* MnFePt in Fmm2, -3% uniaxial strain along [001]: DFT-PBE density of states within about 0.4 eV of the Fermi level 1.121 states/eV per atom, largest spin moment on one atom 2.567 μB, uniaxial stress, positive in tension -4.463 GPa
* LiMn<sub>3</sub>Fe<sub>2</sub>O<sub>8</sub> in R3m, at 3 GPa: RPBE density of states within about 0.4 eV of the Fermi level 0.487 states/eV per atom, spin polarisation near the Fermi level -96.81 %, largest spin moment on one atom 3.357 μB